Compound	Symmetry	Case	Method	Remark	Result
Si3N4	P6_3/m, No. 176	decohesion at a (10-10) layer of interstitial hydrogen atoms, β-Si3N4-type structure, 4.53 H per nm² or 1 per primitive cell of the plane, neutral cell, cut between atomic planes 1.24 Å apart, with Si outermost on both sides, with H on the relaxed surface after cleaving	r2SCAN	-	QTAIM atomic charge q(H) 0.44 e; nearest H–N separation 1.01 Å; H height above the topmost host atom 0.39 Å; atomic magnetic moment of hydrogen 0.00 Bohr magnetons
zinc-blende GaAs	F-43m	interstitial Mo, with the pure elements as reservoirs	HSE06	a lower state may be missing; a hybrid suits this metal reservoir poorly; not checked against measurements	defect formation energy with E_F halfway between the VBM and CBM 3.53 eV; stable charge state q at midgap E_F 1 e; formation energy in the +2 charge state with the Fermi level at the valence band maximum 2.50 eV; formation energy in the +1 charge state with the Fermi level at the valence band maximum 2.85 eV; formation energy in the 0 charge state with the Fermi level at the valence band maximum 3.68 eV
amorphous InGaZnO4 generated with a cooling rate of 3 K/ps	-	Ga atom (bonded to 4 O; 3.86 Å from the defect) at an O vacancy holding one H (charge -1; as H on metal; the missing O was bonded to 1 In, 1 Ga and 2 Zn; nearest metals Ga at 1.2 Å, Ga at 1.7 Å, Ga at 2.8 Å, Zn at 3.0 Å and In at 3.3 Å)	HSE06 on r²SCAN geometries	such values missed their lab check; a learned potential made the glass; it may ionize in a larger cell; metals trap two of the electrons, and in HSE06 such forms are almost never as stable as charge +1; the sign means little, as η is near 1	⁷¹Ga quadrupole coupling constant (C_Q) -11.2 MHz
RuAl(110) surface carrying 4.0 adsorbed iodine atoms per nm², with no adsorbates beforehand	-	reaction HI(g) → I(surface) + 1/2 H2(g), cell area 1.00 nm²	RPBE//r²SCAN+rVV10	r2SCAN+rVV10 missed its lab check; r2SCAN+rVV10's magnetism here may be an artefact	mean ΔE_rxn from zero up to this coverage -1.59 eV
Cu	Fm-3m	interstitial Cl, under 1 bar of Cl2, if no compound forms	r2SCAN	not checked against measurements; the small cell strains the interstitial, raising its energy	base-10 logarithm of the solid solubility of chlorine at 100 °C in atoms per matrix atom -59.9; base-10 logarithm of the solid solubility of chlorine at 400 °C in atoms per matrix atom -35.2; base-10 logarithm of the solid solubility of chlorine at 800 °C in atoms per matrix atom -23.8
SiO2(101) (α-cristobalite, single SiOH: 4.9 nm⁻²)	-	C atom (in C5H14InO; bonded to H, O and 2 C) of reacted InMe2(OiPr) (turned into C5H14InO (with H from the slab, on O)), θ = 0.61 nm⁻²	r²SCAN ΔSCF on r²SCAN+rVV10 geometries	not checked against measurements; other products may be lower	core-level C 1s binding-energy shift (relative to C bonded to H, O and 2 C in gaseous InMe2(OiPr)) 1.39 eV; initial-state part of the C 1s shift (relative to C bonded to H, O and 2 C in gaseous InMe2(OiPr)) 1.84 eV; final-state (screening) part of the C 1s shift (relative to C bonded to H, O and 2 C in gaseous InMe2(OiPr)) -0.45 eV
GeO2 on Ge(001) (model 2)	-	Ge dangling bond (backed by two O and one Ge) (charge +1; 0.2 Å into the amorphous GeO2 from the interface; nearest its centre are Ge at 0.0 Å, O at 1.7 Å and O at 1.8 Å) in a stack	PBEsol on HSE06 geometries	atoms' shifts narrowly missed their lab check; one small model of the interface	defect-induced initial-state O 1s core-level shift for one atom 3.9 Å from the defect center 0.54 eV; defect-induced initial-state Ge 2p core-level shift for one atom 4.0 Å from the defect center 0.32 eV; initial-state O 1s core-electron binding energy shift (ΔCEBE) induced by the defect on one atom lying 4.1 Å from its centre, the 3rd of 3 classes at that radius from highest to lowest value 0.06 eV; defect-induced initial-state O 1s binding-energy shift for one atom 4.1 Å from the defect center (2nd highest value among 3 site types at that distance) 0.28 eV; defect-induced initial-state O 1s binding-energy shift for one atom 4.1 Å from the defect center (highest value among 3 site types at that distance) 0.44 eV
the reaction CH2C* → CHC* + H* on Ni-terminated δ-Ni2Si(100) (axes b < a < c)	-	-	rev-vdW-DF2	-	stretched C-H bond length in the TS geometry (bond breaking) 1.68 Å; magnitude of the imaginary frequency at the transition state in the rigid-slab approximation 653 cm^-1; net adsorbate charge at the transition state from Bader analysis -0.51 e; ZPE difference between transition state and initial state -0.16 eV
Co adatom on freestanding h-BN monolayer with a B vacancy, biaxially stretched by 2%	-	adsorption minimum, periodically repeated 71-atom sheet	r²SCAN+rVV10	-	highest occupied eigenvalue aligned to the electrostatic vacuum potential on the atom's side -5.61 eV; absolute LUMO level on the vacuum scale, atom side -4.08 eV
180° domain wall parallel to (31-40) in ZnO (wurtzite, P6_3mc)	-	IDB* inversion domain boundary, kinks every 3½ unit cells, wall step by motion of these kinks, biaxial strain of -1% normal to the c axis	r²SCAN+rVV10	-	average length of the bonds formed by Zn within a ferroelectric domain 1.960 Å; average bond length of Zn at the domain wall 1.958 Å; average Zn bond length at the saddle point of domain-wall motion 1.956 Å
isolated neutral Mg–Ca atom pair	-	lowest state identified, spin-unrestricted SCF	scalar-relativistic PBE0	unlike r2SCAN's	twice the total spin projection (2S_z) at 0.125 Å 0.00; twice the total spin projection (2S_z) at 0.8 Å 2; twice the total spin projection (2S_z) at 0.9 Å 2; twice the total spin projection (2S_z) at 1 Å 2; twice the total spin projection (2S_z) at 2.2 Å 2; twice the total spin projection (2S_z) at 2.8 Å 0.00
3C-SiC	-	Zn(Si), uncharged, 2 unpaired e⁻	HSE06 (partly with r²SCAN force constants) + T-matrix	not checked against measurements; leaves out scattering by the defect's spin or reorientation; rough, as its spin state depends on the k-points	phonon-scattering resonance frequency f_res 4.0 THz
surface dissociation step CHNH* + * → HCN* + H* on Si/Ti-terminated Ti5Si3(0001)	-	-	harmonic transition-state theory on rev-vdW-DF2	this method missed its lab check on barriers; the program warned about an electronic state	log10 of the forward rate constant in s⁻¹ at 200 °C 6.8; log10 of the forward rate constant in s⁻¹ at 300 °C 7.9; log10 of the forward rate constant in s⁻¹ at 400 °C 8.7; log10 k_b (s⁻¹ per site, unit coverages) at 300 °C -8.0
Rh-site W at the [1-10] symmetric tilt Σ3 (111) grain boundary in CsCl-type RhAl	-	replacing the most tightly squeezed rhodium atom, one solute atom for every 0.61 nm²	r2SCAN	not checked against measurements	E_seg vs. substitutional solute in bulk RhAl (E_seg < 0: segregation favored) 0.19 eV
amorphous ternary oxide containing indium and zinc in a mole ratio of 2 to 1	-	O atom (of those within 4 Å) whose 1s level changes most at an O vacancy (charge +2)	r²SCAN ΔSCF	not checked against measurements; a learned potential made the glass; some sites include a lasting rearrangement of the glass	1σ of the O 1s CLS (N = 8 sites) 0.35 eV
(La,Gd):HfO2, tetragonal P42/nmc, 3.12% La plus 3.12% Gd cation-site substitution with compensating vacancies on 1.56% of O sites	-	fully relaxed Hf30LaGdO63 supercell, one special quasi-random structure	r²SCAN+rVV10	not checked against measurements; the tetragonal cell is distorted, and is tetragonal only on average	one third of the trace of the optical dielectric tensor 4.71
aqueous Si(SiH3)(PH2)(OH)-SiH3	-	before any attack on the bond shown by the dash	B3LYP-D4/C-PCM	-	Si–Si(leaving group) distance 2.347 Å
the gas-phase reaction Al(CH3CH(CH3)O)(CH3)2 + Si(NH2)(OSiH3)3 → Al(CH3)2(NH2) + Si(OSiH3)3(OCH(CH3)2)	-	second reactant: a molecular model of an amino group on oxide; surface modeled: silicon oxynitride	ωB97M-V//ωB97X-D3(BJ)	not checked against measurements	heat of reaction ΔH at 298 K -8.0 kJ mol⁻¹; reaction free energy ΔG at 100 °C and 1 bar 3.7 kJ mol⁻¹; reaction free energy ΔG at 200 °C and 1 bar 6.8 kJ mol⁻¹; reaction free energy ΔG at 300 °C and 1 bar 9.9 kJ mol⁻¹; reaction free energy ΔG at 400 °C and 1 bar 12.9 kJ mol⁻¹
NbO2 + Cl⁺ dissociation channel of isolated NbO2Cl⁺	-	-	ωB97M-V//ωB97X-D3(BJ)	not checked against measurements	0 K dissociation energy 7.05 eV
stepwise complex formation [ScF4(H2O)2]⁻ + F⁻ ⇌ [ScF5(H2O)]²⁻ + H2O in water	-	-	r²SCAN-D4/SMD//B3LYP-D4 with 12 explicit outer waters	the same calculation in ωB97M-V/SMD missed its lab check; the method's mean absolute error on like measurements is 1.9 log units	log10 of the association constant at 25 °C 2.1
B2 ScCu	-	-	RPBE + Boltzmann transport	the same calculation in r2SCAN missed its lab check	resistivity due to electron-phonon scattering at 295 K 19.3 μΩ·cm; resistivity due to electron-phonon scattering at 373 K 24.6 μΩ·cm; resistivity due to electron-phonon scattering at 673 K 45.0 μΩ·cm
amorphous oxide with a metal composition of In:Ga:Zn = 10:1:1	-	In atom (bonded to 6 O; 3.62 Å from the defect) at interstitial H (charge +1; as a hydroxyl; nearest metals Zn at 2.2 Å, In at 2.6 Å, In at 2.7 Å, In at 2.8 Å and In at 2.9 Å)	r2SCAN	such values missed their lab check, which had only other elements; a learned potential made the glass	¹¹⁵In nuclear quadrupole coupling constant (C_Q) 133 MHz; EFG asymmetry parameter η 0.47
monoclinic ZrO2	-	W(Zr)	r²SCAN with HSE06 band edges	-	highest stable charge state 2 e
isolated slab with 8 metal-atom layers built from bulk ferroelectric Pca21 HfO2 in the (011) orientation	-	polar axis ∥ c, 1×2 cell (74 Å²), F⁻ added on the (+) face and O→F substitution on the (−) face, 3 each per cell	r²SCAN+rVV10	not checked against measurements; it may have no barrier to the lower form; only metastable	polar displacement at the film centre normalised to bulk, projected on the bulk polarisation direction 139 %; magnitude of the in-plane cation–anion polar displacement at the film center 0.266 Å; mid-film polar displacement δ_z (cations relative to anions, z toward the positive face) 0.299 Å